Calculated properties

## denningite-type CuMnTe4O10
r2SCAN+U results
Cu spin moment magnitude (with SOC): 0.69 μB
Mn spin moment magnitude (with SOC): 4.32 μB